Relaxed structures from a DFT study of the reaction SiH2Cl2* → SiH2Cl* + Cl* on Si-terminated TaSi2(10-12) precovered with 15.7 F per nm²

They can include metastable forms and reference structures, such as a clean host or a free molecule. Learned potentials proposed many of the starting structures, and made any amorphous part.

A slab (F24Si60Ta27), relaxed in rev-vdW-DF2 with the first 45 atoms held:
111
Lattice="14.3049 0 0 -4.6427 10.6756 0 0 0 27.5" pbc="T T F"
Si 10.787 1.638 6
Si 6.519 2.264 6.038
Si -0.298 5.197 6
Si 9.74 5.822 6.038
Si 2.923 8.755 6
Si -1.344 9.381 6.038
Si 13.721 0.529 6.488
Si 2.636 4.087 6.488
Si 5.857 7.646 6.488
Ta 8.317 0.564 6.88
Si 4.068 1.101 6.86
Ta 11.538 4.123 6.88
Si 7.289 4.66 6.86
Ta 0.454 7.681 6.88
Si 10.509 8.218 6.86
Ta 0.257 3.004 7.31
Ta 3.478 6.563 7.31
Ta 6.698 10.121 7.31
Ta 1.67 0.107 7.74
Ta 4.891 3.665 7.74
Ta 8.112 7.224 7.74
Si 9.069 3.049 7.759
Si -2.015 6.607 7.759
Si 1.205 10.166 7.759
Si 12.182 1.921 8.132
Si 1.098 5.48 8.132
Si 4.319 9.038 8.132
Si 6.761 2.045 8.581
Si 2.493 2.671 8.62
Si 9.981 5.604 8.581
Si 5.714 6.229 8.62
Si -1.103 9.162 8.581
Si 8.935 9.788 8.62
Si 9.695 0.936 9.069
Si -1.389 4.494 9.069
Si 1.831 8.053 9.069
Si 0.042 1.508 9.442
Si 3.263 5.067 9.442
Si 6.483 8.625 9.442
Ta 4.291 0.971 9.461
Ta 7.512 4.53 9.461
Ta 10.733 8.088 9.461
Ta 10.536 3.411 9.891
Ta -0.548 6.97 9.891
Ta 2.672 10.528 9.891
Ta 11.924 0.52 10.297
Ta 0.853 4.111 10.339
Si 8.276 7.003 10.339
Ta 4.073 7.651 10.306
Si 5.039 3.449 10.356
Si -2.822 10.57 10.352
Si 8.177 2.354 10.726
Si 11.389 5.904 10.736
Si 0.286 9.432 10.703
Si 5.937 6.016 11.141
Si 2.753 2.475 11.172
Si 9.173 9.571 11.194
Si 12.794 3.104 11.269
Si 1.696 6.668 11.258
Si 4.915 10.243 11.27
Si 5.687 1.386 11.631
Si 8.894 4.943 11.647
Si -2.212 8.516 11.608
Ta 0.307 1.333 11.987
Ta 3.559 4.937 11.969
Ta 6.739 8.482 11.954
Si 10.324 1.948 12.094
Si -0.817 5.515 12.123
Si 2.425 9.09 12.181
Ta 3.359 0.274 12.422
Ta 6.649 3.857 12.456
Ta 9.788 7.337 12.461
Ta 7.884 0.978 12.863
Ta 11.157 4.473 12.892
Ta -0.023 7.995 12.856
Si 12.356 0.779 12.977
Si 1.276 4.327 12.988
Si 4.458 8.107 13.071
Si 7.235 6.297 13.296
F 0.857 2.788 13.637
F 3.91 6.514 13.606
F 7.248 9.92 13.624
Si 0.888 10.34 13.649
Si 3.921 3.479 14.05
Si -3.854 10.497 14.017
F 3.391 1.873 14.124
F 10.017 8.838 14.105
F 8.705 6.656 14.285
Si 0.874 6.118 14.387
F -1.658 7.708 14.442
F -2.23 10.227 14.397
F 5.495 3.088 14.454
Si 8.127 3.5 14.525
F 6.537 0.619 14.645
F 9.613 4.249 14.572
F 12.022 1.36 14.739
F 8.736 1.881 14.711
Si -2.262 6.136 14.663
F 0.614 9.162 14.841
Si 12.102 3.103 15.014
F -0.668 5.744 15.395
F 0.28 0.251 15.472
F 3.41 3.975 15.484
F -0.728 3.118 15.631
Si 4.49 8.76 15.56
F 1.794 6.287 15.694
F 5.406 10.075 15.754
F 7.647 3.736 16.025
F 11.29 6.363 16.056
F 3.085 9.222 16.193
F 11.158 3.083 16.307
